DFT results

Within RPBE on rescaled rev-vdW-DF2 geometries, inward diffusion of N at the Al/Rh-terminated RhAl(110) surface (1.3 N atoms/nm², from its most stable site on the surface to that up to 2.15 Å deep) (remark: not checked against measurements) is found to have an energy barrier for the entire pathway, neglecting zero-point vibrational energy of 1.84 eV. The ligand transfer F* + SOCl2 → Cl* + SOFCl, which hands Cl to a top Zn atom (originally bonded to 5 F) on ZnF2 surface with (110) orientation (surface area of 1.65 nm² per cell) was studied in r2SCAN+rVV10 (remark: this method missed its lab check on barriers; a lower path may exist; a more strongly bound state lies off this path), where its overall energy barrier, desorption included (largest energy rise from any state to any later state) equals 0.99 eV.